DFT results

crystal  space group  method  remark  result
AcWN3  R3c, rhombohedral  DFT-r2SCAN  -  mean Bader charge (Ac) 2.15 e; mean Bader charge (W) 2.56 e; mean Bader charge (N) -1.57 e
La2Ni4PtSb3  P-4m2, tetragonal  DFT-r2SCAN  -  absorption of a small sphere in water (400 to 700 nm) 19 μm²/μm³; absorption of a small sphere in water (700 to 1350 nm) 6.6 μm²/μm³
Ti8Sn2Te  C2/m, monoclinic  DFT-r2SCAN  -  electrons per atom (filled shells, Te 5s) 1.6; band centre from the Fermi level (filled shells, Te 5s) -13.33 eV; electrons per atom (filled shells, Te 5p) 4.3; band centre from the Fermi level (filled shells, Te 5p) -5.16 eV
RbF3  P2_12_12_1, orthorhombic  r2SCAN shifted to the HSE06 gap  -  refractive index at 589 nm (along a) 1.89; refractive index at 589 nm (along b) 1.95; refractive index at 589 nm (along c) 1.53
SrAg2Al2  I4/mmm, tetragonal  DFT-r2SCAN  -  nearest neighbours (Ag–Al) 2.64 Å; nearest neighbours (Al–Al) 2.64 Å; nearest neighbours (Sr–Ag) 3.47 Å
rock salt YP  -  DFT-r2SCAN  metallic, and in good metals electrons carry most of the heat  electronic thermal conductivity by Wiedemann Franz at 300 K 19 W/(m K); bulk over shear modulus 1.40; longitudinal sound speed 6.37 km/s; transverse sound speed 3.86 km/s; mean sound speed 4.26 km/s; Debye temperature 447 K; minimum lattice thermal conductivity 0.97 W/(m K)
CsZnCrTe3  P2_1/m, monoclinic  r2SCAN+rVV10 shifted to the HSE06 gap  -  refractive index at long wavelengths 2.87; electronic permittivity 8.24; refractive index at 589 nm 3.00; birefringence at long wavelengths 0.382; birefringence at 589 nm 0.685; onset of direct absorption at 1 per μm 1.13 eV
Ba2PtZn3Sn4  P-4m2, tetragonal  DFT-r2SCAN  -  mean interband ε2 from 800 to 2500 nm 34